Task: estimate the r2SCAN result for interstitial sodium at an a-type threading edge dislocation (TED) in hexagonal AlN in No. 186 (Burgers vector 1/3⟨11-20⟩, line along [0001], glide plane (1-100), core structure: 4 ring, one defect per 10.0 Å of line).
Answer: nearest-neighbor distance of Na at the dislocation core, charge state +1 2.25 Å, Löwdin charge on Na at the dislocation core in charge state +1 0.85 e, distance from the dislocation core center to the most stable site, q = +1 1.9 Å and excess Voronoi volume, in the undecorated dislocation core, of the lowest-energy site for defect charge +1 10.4 %